Simulation summary

HSE gives tetragonal BaFe₂C₂ (No. 139) (remark: without LO-TO splitting) a highest optical phonon frequency at Γ of 608 cm⁻¹.